Simulation summary

La3AsS6 (Cmc2_1) by r²SCAN → r²SCAN energy gap without spin-orbit interaction 2.12 eV
Cs2B12Br12 (R-3) by r²SCAN → r²SCAN energy gap without spin-orbit interaction 3.18 eV
TlAg2RhF6 (R-3) by r²SCAN → r²SCAN energy gap without spin-orbit interaction 1.93 eV
CaBi4S7 (Cm) by r²SCAN → r²SCAN energy gap without spin-orbit interaction 1.40 eV
Rb3AuTe2 (R-3c) by r²SCAN → r²SCAN energy gap without spin-orbit interaction 2.47 eV
Cs2TiO(P2O7) (P212121) by r²SCAN → r²SCAN energy gap without spin-orbit interaction 4.07 eV
KLiTiS3 (C2/c) by r²SCAN → r²SCAN energy gap without spin-orbit interaction 1.32 eV
LiHSeO3 (P212121) by r²SCAN → r²SCAN energy gap without spin-orbit interaction 4.87 eV